First-principles data

transition-state theory on RPBE//r2SCAN+rVV10 run on α-quartz SiO2(0001) slab at a geminal hydroxyl coverage of 9.7 OH/nm², etch step (*O)2SiF2 + CH3F(g) → (*O)SiF3 + *OCH3 (CH3F breaking the Si-O back bond), 1.44 nm² surface cell (remark: r2SCAN+rVV10 missed its lab check on barriers) finished: common logarithm of the rate in s⁻¹ per empty site for crossing the barrier from the gas at 1 Torr and 25 °C = -62.5, common logarithm of the rate in s⁻¹ per empty site for crossing the barrier from the gas at 1 Torr and 250 °C = -35.1, common logarithm of the rate in s⁻¹ per empty site for crossing the barrier from the gas at 1 Torr and 600 °C = -20.3
transition-state theory on rev-vdW-DF2//r2SCAN+rVV10 run on β-phase Si3N4 (0001) surface functionalized with NH2 at 6.0 groups/nm² and NH at 6.0 groups/nm², etch step (*N)2(*NH)Si(CF3) + HCl(g) → (*N)2(*NH)SiCl + CHF3(g) (HCl replacing CF3), 1.50 nm² surface cell (remark: r2SCAN+rVV10 missed its lab check on barriers) finished: common logarithm of the rate in s⁻¹ per empty site for crossing the barrier from the gas at 1 Torr and 25 °C = -27.5, common logarithm of the rate in s⁻¹ per empty site for crossing the barrier from the gas at 1 Torr and 250 °C = -14.3, common logarithm of the rate in s⁻¹ per empty site for crossing the barrier from the gas at 1 Torr and 600 °C = -7.2, log10 k (k in s⁻¹, reaction from the adsorbed state, 25 °C) = -21.4, log10 k (k in s⁻¹, reaction from the adsorbed state, 250 °C) = -7.1
transition-state theory on r2SCAN+rVV10 run on H-covered 4H-SiC(0001), reaction SiH2Cl2(g) + H* → SiH2Cl* + HCl(g) (exchange with a surface group; the two bonds swap partners) at a surface Si atom, 0.98 nm² cell (remark: not checked against measurements) finished: lg(r/s⁻¹) per free surface site, gas → TS, 1 Torr, 1100 °C = -8.2, lg(r/s⁻¹) per free surface site, gas → TS, 1 Torr, 1350 °C = -6.5, lg(r/s⁻¹) per free surface site, gas → TS, 1 Torr, 1600 °C = -5.2
transition-state theory on ωB97M-V//r2SCAN+rVV10 run on Cl-covered Si0.5Ge0.5(001)-2×1, coherently strained to Si (−2.0% in-plane strain), reaction SiH4(g) + Cl* → H* + SiH3Cl(g) (exchange with a surface group; the two bonds swap partners) at a surface Si atom, 2.36 nm² surface cell (remark: not checked against measurements; one random arrangement of the alloy) finished: lg(r/s⁻¹) per free surface site, gas → TS, 1 Torr, 400 °C = -8.2, lg(r/s⁻¹) per free surface site, gas → TS, 1 Torr, 600 °C = -5.6, lg(r/s⁻¹) per free surface site, gas → TS, 1 Torr, 800 °C = -3.9, lg(r/s⁻¹) per free surface site, gas → TS, 1 Torr, 1000 °C = -2.7
transition-state theory on r2SCAN+rVV10 run on otherwise hydrogen-covered silicon (001)-(2×1) surface, reaction SiH2Cl2(g) → SiHCl2* + H* (dissociative adsorption) at the two atoms of one dimer (bare Si and bare Si), 2.36 nm² surface cell (remark: this method missed its lab check on barriers) finished: lg(r/s⁻¹) per free surface site, gas → TS, 1 Torr, 400 °C = 2.5, lg(r/s⁻¹) per free surface site, gas → TS, 1 Torr, 600 °C = 2.2, lg(r/s⁻¹) per free surface site, gas → TS, 1 Torr, 800 °C = 2.1, lg(r/s⁻¹) per free surface site, gas → TS, 1 Torr, 1000 °C = 2.1, log10 of the surface reaction rate constant in s⁻¹, starting from the adsorbed state, at 400 °C = 11.2, log10 of the surface reaction rate constant in s⁻¹, starting from the adsorbed state, at 600 °C = 11.4
transition-state theory on HSE06-D3(BJ)//r2SCAN+rVV10 run on otherwise H-passivated Ge(110) surface, reaction Si3H8(g) → Si2H5* + SiH3* (dissociative adsorption) at two bonded surface atoms (bare Ge and bare Ge), 1.36 nm² surface cell (remark: r2SCAN+rVV10 missed its lab check on barriers) finished: lg(r/s⁻¹) per free surface site, gas → TS, 1 Torr, 300 °C = -0.5, lg(r/s⁻¹) per free surface site, gas → TS, 1 Torr, 400 °C = -0.4, lg(r/s⁻¹) per free surface site, gas → TS, 1 Torr, 500 °C = -0.3, log10 of the surface reaction rate constant in s⁻¹, starting from the adsorbed state, at 300 °C = 5.1, log10 of the surface reaction rate constant in s⁻¹, starting from the adsorbed state, at 400 °C = 6.1, log10 of the surface reaction rate constant in s⁻¹, starting from the adsorbed state, at 500 °C = 6.8